Simulation summary

| formula | space group | theory | remark | result |
|---|---|---|---|---|
| As₂SiSr | I4̄2d, no. 122 | HSE06 | - | theoretical band gap 1.35 eV |
| Eu₂O₁₁Te₄ | C2/c, no. 15 | r2SCAN | - | mean Bader effective charge QB of Eu 2.20 e; mean Bader effective charge QB of Te 2.35 e; mean Bader effective charge QB of O -1.25 e |
| GeN₂SSc₄ | P6̄m2, no. 187 | r2SCAN | metallic, and in good metals electrons carry most of the heat | B/G 1.43; longitudinal elastic wave velocity (vl) 7.84 km s⁻¹; shear wave velocity 4.72 km s⁻¹; average acoustic velocity 5.22 km s⁻¹; θ_Debye 632 K; minimum lattice contribution to the thermal conductivity 1.6 W m⁻¹ K⁻¹ |
| Ge₃PtSc₃ | C2/m, no. 12 | r2SCAN | - | plasma frequency 2.65 eV; r.m.s. Fermi speed 3.45 ×10⁵ m/s; resistivity–mean free path product (ρλ) 25.3 ×10⁻¹⁶ Ω m²; ħω_p,min 2.36 eV; largest principal value of ωp 3.04 eV; best-axis ρλ 19.9 ×10⁻¹⁶ Ω m² |
| AgZn2Te3 | Cc | r2SCAN+rVV10 | - | mean Bader effective charge QB of Ag 0.13 e; mean Bader effective charge QB of Zn 0.56 e; mean Bader effective charge QB of Te -0.42 e |
| NpCoBeP2 | I-4m2 | r2SCAN | - | L* (CIELAB colour) 75; CIE a* 1; yellowness (b*) 3; CIELAB chroma C* 3 |
| AuBa₂Pd₄Sn₃ | P4̄m2, no. 115 | r2SCAN | - | unscreened Drude plasma energy 4.28 eV; lowest unscreened intraband plasma energy over electric-field directions 2.71 eV; lowest plasmon energy 10.89 eV; LSPR quality factor −ε′/ε″ (λ = 633 nm) 0.61; αs (opaque sample) 39 %; visible transmittance T_vis at a film thickness of 10 nm 44 % |
| Co₂Ga₄Hf₃ | P6̄, no. 174 | r2SCAN | - | mean atomic volume 15.7 Å^3/atom |